Simulation summary

Q: What does HSE06 give for monoclinic Cd3Hg2O6Zn (No. 8)?
A: The conduction-band effective mass is 0.23 m_e.

Task: estimate the PBEsol result for a trigonal Co2NiPt3(0001) slab (No. 164) (t_film = 12.9 Å).
Answer: average DOS within approximately ±0.2 eV of the Fermi level 1.156 states/eV per atom and maximum local spin moment 1.965 μ_B

Q: What does r2SCAN give for the (110) surface of MgTi4Rh5 (P4/mmm) (6.6 Å film)?
A: The surface energy per unit area is 1.74 J/m^2.

Task: estimate the HSE06 result for Ag substituting for Au (8-fold site) in MgAu6 (P4/mmm) (1 in 24).
Answer: average DOS within approximately ±0.4 eV of the Fermi level 0.239 states/eV per atom

Task: estimate the LDA result for rhombohedral AlGaO6Sc2 (No. 148).
Answer: conduction-band effective mass 1.81 m_e

Task: estimate the r2SCAN result for a (101) film of Ti3Ir2Pt (about 11 Å thick ({301} on the underlying tetragonal axes)).
Answer: WF 4.19 eV

Task: estimate the r2SCAN result for Si8C7Ge (F-43m).
Answer: a-axis lattice constant 9.028 Å

Task: estimate the PET-OMat-S (machine-learned potential) result for a neutral aluminum-on-titanium antisite in tetragonal Al4Co5Ti (No. 123) (vs. pure elements, 40 atoms/cell).
Answer: defect formation enthalpy ΔHf -0.59 eV

Q: What does MACE-MPA-0 (machine-learned potential) give for monoclinic C4HfW3 (No. 12)?
A: The heat of formation is -0.15 eV/atom.

Task: estimate the BLYP result for a tetragonal CSi2(110) slab (No. 141) (t_film = 6.9 Å) (remark: doubtful: it includes the strain energy of another functional's geometry).
Answer: surface energy per unit area 1.66 J/m^2

Q: What does PET-MAD-S 1.6 (machine-learned potential) give for Ba2Ag6In (P-3m1)?
A: The C44 is 20.19 GPa, the maximum zone-centre vibrational frequency of the computational cell is 122.7 1/cm, the νH is 0.384, the polycrystalline P-wave velocity is 2.839 km s⁻¹, the transverse elastic wave velocity in the polycrystal is 1.234 km s⁻¹ and the Debye temperature derived from elastic moduli is 142.0 K.

Q: What does rev-vdW-DF2 give for monoclinic BiGeSbTe4 (No. 11)?
A: The V/N is 31.9 Å³/atom.